Calculated properties

compound; method; remark; result
gas-phase protolysis NbH3Cp2 + N2H4 → NbH2(NH2NH)Cp2 + H2; PBE0-D3(BJ) on a saddle from the learned potential OrbMol-v2; "not checked against measurements; DFT didn't confirm this saddle"; singlet TS electronic energy with respect to the isolated reactants 197.0 kJ mol⁻¹
gas-phase oxidative addition Rh(EtCp) + GeH4 → RhH(EtCp)(GeH3); ωB97M-V on a saddle from the learned potential OrbMol-v2; "not checked against measurements; DFT didn't confirm this saddle"; E(TS2) − E(separated reactants), triplet path, step 2 of 2 -94.8 kJ mol⁻¹